First-principles data

TaW3Se8 (space group P-6m2), -2% uniaxial strain along [11-20] / rev-vdW-DF2 / computed band-gap energy 0.0 eV
GdAgOSe (space group #129), +4.5% biaxial strain parallel to (001) / PBEsol / unit-cell edge length a 4.125 Å / c lattice constant 8.697 Å / crystal density 8.083 g/cm3 / average nearest-neighbor distance ⟨dNN⟩ 2.519 Å / minimum distance from Se to its nearest neighbors 2.731 Å / longest Se bond length in the first coordination shell 2.731 Å
PtTaNbTe6 (space group #8), +3% biaxial strain parallel to (001) / r2SCAN+rVV10 / unit-cell edge length a 14.13 Å / cell length b 3.694 Å / c lattice constant 11.29 Å / crystal density 7.912 g/cm3 / average nearest-neighbor distance ⟨dNN⟩ 2.718 Å / minimum distance from Te to its nearest neighbors 2.615 Å
SiBiSe3 (space group R-3) / rev-vdW-DF2 / atomic volume 27 Å3/atom
YbFCl (space group #129), under an applied pressure of 12 GPa / r2SCAN (remark: doubtful: two programs disagree under PBEsol) / atomic volume 14 Å3/atom
Ir2PbGa2 (space group #194) / PBEsol (remark: without LO-TO splitting) / ω_max(Γ) 211 cm-1
Hf2NiRh (space group #123) / HSE06 (remark: doubtful: it includes the strain energy of another functional's geometry) / formation energy per atom -0.7 eV atom⁻¹
CuZrF6 (space group R-3) / r2SCAN+D3(BJ) / formation energy per atom -3.1 eV atom⁻¹
ZrSeTe (space group P3m1) / HSE06 / computed band-gap energy 0.0 eV
GaAlBAs3 (space group #8), fixed GaAlBP3 cell / r2SCAN / computed min. direct gap 1.163 eV
Fe5Ni6Sn (space group #12) / PBEsol / D(E) averaged from about 0.4 eV below to about 0.4 eV above EF 0.825 states/eV per atom / spin polarization around the Fermi energy -38.40 % / maximum atom-resolved spin moment 2.535 μB
Fe2Co3Pt2Ni (space group I-4m2) / HSE06 / computed band-gap energy 0.0 eV